Within ωB97M-V//r2SCAN+rVV10, the etch step *GaCl + HCl(g) → *GaCl-Cl + H (on 1 N), where Cl is shared with Ga and Ga (HCl splitting its H-Cl bond) on GaN(0001), with three Cl for every four top Ga atoms (at a site where one Ga atom starts bonded to N at 1.94, N at 1.95, N at 1.97, Cl at 2.17 Å, 1.05 nm² cell) (remark: not checked against measurements; a higher saddle may lie on the way; a lower path may exist; the polar slab has an unscreened field; the saddle covers only a later part of the step) is found to have an activation energy E_a, referenced to the adsorbed state of 2.25 eV, an apparent activation barrier relative to the separated reactants of 2.06 eV and an overall activation barrier (maximum energy increase from any state to a subsequent one) of 2.25 eV.